First-principles data

compound, system, functional, remark, result
"hydroxylated α-Al2O3(0001), with 15.3 bridging OH per nm²", "reaction OH* + N2H4 → NHNH2* + H2O (surface group's replacement), 1.37 nm² cell", r2SCAN+rVV10, not checked against measurements; the product isn't quite the equation's, ΔE from infinitely separated reactants to infinitely separated products 2.99 eV; reaction energy from isolated reactants to adsorbed products (before desorption) 2.09 eV; desorption energy E_des of the gaseous product 0.90 eV
Si3H8* + Br* → SiH3SiH2SiH2* + HBr* on Si/Ti-terminated C54-type TiSi2(131) (a < b < c setting), -, rev-vdW-DF2, not checked against measurements; a bond is so stretched that an adsorbate may be little more than its pieces, ΔE_rxn (species adsorbed separately) 1.05 eV
hydroxylated wz-ZnO(0001) at a bridging-OH density of 5.6 nm⁻², "reaction O-H* + BCl3 → O-BCl2* + HCl (first ligand exchange), 1.08 nm² surface cell", r2SCAN+rVV10, not checked against measurements; other bonds change too; the polar slab has an unscreened field, ΔE from infinitely separated reactants to infinitely separated products -1.47 eV; reaction energy from isolated reactants to adsorbed products (before desorption) -2.00 eV; desorption energy E_des of the gaseous product 0.53 eV
glassy TeO2, "reaction Te-O + H2O → Te-OH + H-O of one molecule with one Te-O bond, representative scissile bond of 2.02 Å, attacked Te center 4-fold coordinated by O, departing O 2-fold by Te with a bond angle of 119°", r2SCAN on r2SCAN+rVV10 geometries, the same calculation in r2SCAN+rVV10 missed its lab check on reaction energies; a learned potential made the glass; the attacked bond doesn't fully break, energy of the product minus that of the free molecule plus the empty glass 0.60 eV
reaction HfCp(NH)* → Hf(Cp)* + NH* on Hf/N-terminated HfN(100), -, r2SCAN+rVV10//rev-vdW-DF2, this method puts whole depositions too far uphill, ΔE_rxn (species adsorbed separately) 1.97 eV
the reaction SiH2Cl2* → SiHCl2* + H* on Si-terminated CoSi2(111) precovered with 2.7 Me-amd per nm², "1.49 nm² cell, Me-amd: N,N'-dimethylacetamidinate", optB88-vdW//rev-vdW-DF2, not checked against measurements; the layer rearranges into a lower form than its reference; the layer has a lower arrangement that the search missed, ΔE_rxn (species adsorbed separately) -0.57 eV
hydrogenated amorphous carbon (a-C:H) with 36% H (modelled as C96H54), "reaction C-C + HBr → C-Br + H-C of one molecule with one C-C bond, at one 1.58 Å bond picked for a low transition state, with the attacked C bonded to 1 H and 2 C, and the leaving C to 4 C at angles of 91°, 113° and 133° to the bond", r2SCAN on r2SCAN+rVV10 geometries, the same calculation in r2SCAN+rVV10 missed its lab check on reaction energies; the glass is a bond-switching model; the search may have missed a lower form, energy of the product minus that of the free molecule plus the empty glass -0.67 eV
glassy ZrO2, "reaction Zr-O + CH3OH → Zr-OCH3 + H-O of one molecule with one Zr-O bond, single 2.02 Å bond picked for low TS energy, attacked Zr 6-fold coordinated by O, leaving O 3-fold coordinated by Zr with its other bonds at 130° and 132° to this one", PBE0-D3(BJ) on r2SCAN+rVV10 geometries, the same calculation in r2SCAN+rVV10 missed its lab check on reaction energies; a learned potential made the glass; other bonds change too; the search is unsure in glasses with a metal; the attacked bond doesn't fully break, energy of the product minus that of the free molecule plus the empty glass 0.30 eV